First-principles data

With DFT (r2SCAN), we obtain for La2PN in P4/mmm a volume of 23.6 Å³ per atom.